Calculated properties

When tetragonal MnO4TiZn [P4122, #91] is calculated with PBE+U, the calculated band gap on the k-point mesh, which may exceed the true gap (0 if below 0.1 eV) is 1.23 eV.